At the PBEsol level, Zn substituting for Ag (site 1 of 2) in BaAg2SnSe3Te in P1 (1 in 8) shows a lattice constant a of 6.589 angstrom, a lattice constant b of 6.639 angstrom, a c lattice constant of 6.745 angstrom, a mean dopant–neighbour distance over the 5 closest atoms of 2.697 angstrom and a per-atom volume change ΔV/V0 of 0.466 %.
At the r2SCAN level, O_P in Al2PBi in I-42d (1/8 substitution) shows a lattice constant a of 5.879 angstrom, a c lattice constant of 11.46 angstrom, a mean dopant–neighbour distance over the 4 closest atoms of 2.059 angstrom and a per-atom volume change ΔV/V0 of -3.290 %.
At the r2SCAN level, In_Ga in chalcopyrite silver gallium ditelluride (1/8 substitution) shows a lattice constant a of 6.387 angstrom, a c lattice constant of 12.21 angstrom, a mean dopant–neighbour distance over the 4 closest atoms of 2.802 angstrom and a per-atom volume change ΔV/V0 of 1.363 %.
At the r2SCAN level, Ga_Ge (4-fold site) in Ba2AuIn4Ge3 in C222 (1/9 substitution) shows a lattice constant a of 7.022 angstrom, a lattice constant b of 7.003 angstrom, a c lattice constant of 10.94 angstrom, a mean dopant–neighbour distance over the 4 closest atoms of 2.777 angstrom and a per-atom volume change ΔV/V0 of -0.279 %.